According to RPBE, Au-doped Σ9 (221)[1-10] symmetric tilt grain boundary in bcc Mo (1 solute atom per 0.89 nm²) (remark: the same calculation in r2SCAN missed its lab check) has a segregation energy from a substitutional site in bulk Mo (negative if bound) (most stable site) of -1.38 eV.